formula  space group  case  theory  remark  result
TiPd9Al2  P4/mmm  Li_Pd defect (site 3 of 4), 1 in 36  HISS  -  D(E) averaged from about 0.4 eV below to about 0.4 eV above E_F 0.300 states/eV per atom
Ca2CuAgCoO2S2  I-4m2  -  r²SCAN  doubtful: the average over energy may be far from the value at the Fermi level itself, and can even change the other way  D(E) averaged from about 0.4 eV below to about 0.4 eV above E_F 0.158 states/eV per atom
Hf3CN2  P4/mmm  Zr_Hf defect (next to 2 C and 4 N), 1 in 24  r²SCAN  -  D(E) averaged from about 0.4 eV below to about 0.4 eV above E_F 0.241 states/eV per atom
CsRbCd2P2(11-20)  P-3m1  4.4 Å film  mBEEF  doubtful: it includes the strain energy of another functional's geometry  surface energy σ 0.29 J/m^2
Ba2IrPtGe  P4/nmm  neutral V_Ir defect, 30-atom cell  HSE06  -  D(E) averaged from about 0.4 eV below to about 0.4 eV above E_F 0.335 states/eV per atom
cubic CdO2  -  F_O defect, 1 in 16  r²SCAN  -  energy of substitution -1.59 eV
BSe  P-3m1  2D form, 1 layer  r2SCAN+D4  doubtful  average electron effective mass 0.30 m₀
WCo5  P-62m  (10-10) surface, 11.3 Å film  HSE06  doubtful: the cells may be in different spin or electronic states, so their differences needn't come from the stated change  magnetic moment per atom 1.41 μ_B/atom
Co6Pd(11-20)  R-3m  6.3 Å film  PET-OMat-S (machine-learned potential)  -  surface energy σ 2.13 J/m^2
MnAl(110)  Pm-3m  18.5 Å film  HSE12s  -  magnetic moment per atom 1.91 μ_B/atom
Mg5SSe4  Immm  (010) surface, 5.4 Å film  sX-LDA  -  theoretical bandgap 2.79 eV
RbLiSnBrCl5  P1  -  r2SCAN50  doubtful: it includes the strain energy of another functional's geometry  ΔH_mix relative to RbLiSnCl6 (P312) and RbLiSnBr6 (P312) -0.268 meV/atom